DFT results

monoclinic Fe2PdO5 [No. 15] by r²SCAN+U -> rms displacement at 298 K (Fe, a) 0.064 Å, rms displacement at 298 K (Fe, b) 0.067 Å, rms displacement at 298 K (Fe, c) 0.067 Å, rms displacement at 298 K (Pd, a) 0.055 Å, rms displacement at 298 K (Pd, b) 0.049 Å, rms displacement at 298 K (Pd, c) 0.051 Å
BaGaAsO [P63mc] by r²SCAN -> rms displacement at 298 K (O, c) 0.093 Å, rms displacement at 298 K (O, perpendicular to c) 0.107 Å
monoclinic Cs2NaLi2I5 [No. 12] by r²SCAN+rVV10 -> rms displacement at 298 K (Cs, a) 0.175 Å, rms displacement at 298 K (Cs, b) 0.175 Å, rms displacement at 298 K (Cs, c) 0.198 Å, rms displacement at 298 K (Na, a) 0.212 Å, rms displacement at 298 K (Na, b) 0.180 Å, rms displacement at 298 K (Na, c) 0.181 Å
trigonal RbKZn2Sb2 [No. 164] by r²SCAN+rVV10 -> rms displacement at 298 K (Rb, c) 0.135 Å, rms displacement at 298 K (Rb, perpendicular to c) 0.152 Å, rms displacement at 298 K (K, c) 0.135 Å, rms displacement at 298 K (K, perpendicular to c) 0.149 Å, rms displacement at 298 K (Zn, c) 0.133 Å, rms displacement at 298 K (Zn, perpendicular to c) 0.110 Å
K4Mo2O6S2·3H2O [C2/c] by r²SCAN -> rms displacement at 298 K (O, a) 0.176 Å, rms displacement at 298 K (O, b) 0.177 Å, rms displacement at 298 K (O, c) 0.180 Å, rms displacement at 298 K (H, a) 0.214 Å, rms displacement at 298 K (H, b) 0.217 Å, rms displacement at 298 K (H, c) 0.220 Å
tetragonal C2HK5N4 [No. 130] by r²SCAN+rVV10 -> rms displacement at 298 K (K, c) 0.143 Å, rms displacement at 298 K (K, perpendicular to c) 0.138 Å, rms displacement at 298 K (C, c) 0.130 Å, rms displacement at 298 K (C, perpendicular to c) 0.114 Å, rms displacement at 298 K (N, c) 0.142 Å, rms displacement at 298 K (N, perpendicular to c) 0.148 Å
monoclinic CsInP2O7 [No. 14] by r²SCAN -> rms displacement at 298 K (Cs, a) 0.129 Å, rms displacement at 298 K (Cs, b) 0.146 Å, rms displacement at 298 K (Cs, c) 0.127 Å, rms displacement at 298 K (In, a) 0.076 Å, rms displacement at 298 K (In, b) 0.070 Å, rms displacement at 298 K (In, c) 0.079 Å
orthorhombic CoTe2 [Pnnm] by r²SCAN -> rms displacement at 298 K (Co, a) 0.078 Å, rms displacement at 298 K (Co, b) 0.078 Å, rms displacement at 298 K (Co, c) 0.078 Å, rms displacement at 298 K (Te, a) 0.077 Å, rms displacement at 298 K (Te, b) 0.075 Å, rms displacement at 298 K (Te, c) 0.081 Å
orthorhombic RbCo2Se3 [No. 63] by r²SCAN -> rms displacement at 298 K (Rb, a) 0.180 Å, rms displacement at 298 K (Rb, b) 0.227 Å, rms displacement at 298 K (Rb, c) 0.156 Å, rms displacement at 298 K (Co, a) 0.126 Å, rms displacement at 298 K (Co, b) 0.155 Å, rms displacement at 298 K (Co, c) 0.110 Å
rhombohedral AlSiTe [No. 166] by r²SCAN+rVV10 -> rms displacement at 298 K (Al, c) 0.110 Å, rms displacement at 298 K (Al, perpendicular to c) 0.105 Å, rms displacement at 298 K (Si, c) 0.105 Å, rms displacement at 298 K (Si, perpendicular to c) 0.090 Å, rms displacement at 298 K (Te, c) 0.117 Å, rms displacement at 298 K (Te, perpendicular to c) 0.098 Å
BaZn(BO3)F [P-6] by r²SCAN -> rms displacement at 298 K (O, c) 0.144 Å, rms displacement at 298 K (O, perpendicular to c) 0.084 Å, rms displacement at 298 K (F, c) 0.093 Å, rms displacement at 298 K (F, perpendicular to c) 0.184 Å
orthorhombic SrCaAl4O8 [No. 44] by r²SCAN -> rms displacement at 298 K (Al, a) 0.074 Å, rms displacement at 298 K (Al, b) 0.068 Å, rms displacement at 298 K (Al, c) 0.070 Å, rms displacement at 298 K (O, a) 0.098 Å, rms displacement at 298 K (O, b) 0.094 Å, rms displacement at 298 K (O, c) 0.090 Å
monoclinic GaSbO4 [No. 14] by r²SCAN -> rms displacement at 298 K (Ga, a) 0.061 Å, rms displacement at 298 K (Ga, b) 0.067 Å, rms displacement at 298 K (Ga, c) 0.063 Å, rms displacement at 298 K (Sb, a) 0.051 Å, rms displacement at 298 K (Sb, b) 0.051 Å, rms displacement at 298 K (Sb, c) 0.049 Å
monoclinic Mg2MnN2 [No. 12] by r²SCAN -> rms displacement at 298 K (N, a) 0.074 Å, rms displacement at 298 K (N, b) 0.072 Å, rms displacement at 298 K (N, c) 0.075 Å
BaLa2Se4 [I-42d] by r²SCAN+rVV10 -> rms displacement at 298 K (Ba, c) 0.092 Å, rms displacement at 298 K (Ba, perpendicular to c) 0.091 Å, rms displacement at 298 K (La, c) 0.086 Å, rms displacement at 298 K (La, perpendicular to c) 0.095 Å, rms displacement at 298 K (Se, c) 0.093 Å, rms displacement at 298 K (Se, perpendicular to c) 0.096 Å
Ag2BeSnS4 [I-42m] by r²SCAN -> rms displacement at 298 K (S, c) 0.109 Å, rms displacement at 298 K (S, perpendicular to c) 0.112 Å